At the r2SCAN+rVV10 level, benzotriazole adsorbed on Ru(0001), with a full layer of H in fcc hollows (non-dissociative adsorption, θ = 0.99 nm⁻²) shows a shortest adsorbate-surface C(ads)···Ru(surf) contact (non-bonded) of 3.72 Å.